Task: estimate the r2SCAN+rVV10 result for a free-standing Hf0.5Zr0.5O2 slab (parent phase: tetragonal P42/nmc, orientation: (101), cation layers: 6) (indexed on a 3.6 × 3.6 × 5.2 Å cell, Hf and Zr in alternate planes, with 2 H2O taken up on each face, doped with 1 Si for Hf per 45 Å² cell, dopants in the outermost cation layer at the face with the higher vacuum level before doping) (remark: not checked against measurements; sensitive to the arrangement of H).
Answer: layer-resolved mean bond-vector change on doping, cation layer 1 from the higher-E_vac face of the pristine film 0.31 Å, layer-resolved mean bond-vector change on doping, cation layer 2 from the higher-E_vac face of the pristine film 0.16 Å, layer-resolved mean bond-vector change on doping, cation layer 3 from the higher-E_vac face of the pristine film 0.05 Å, layer-resolved mean bond-vector change on doping, cation layer 4 from the higher-E_vac face of the pristine film 0.02 Å, layer-resolved mean bond-vector change on doping, cation layer 5 from the higher-E_vac face of the pristine film 0.01 Å and layer-resolved mean bond-vector change on doping, cation layer 6 from the higher-E_vac face of the pristine film 0.02 Å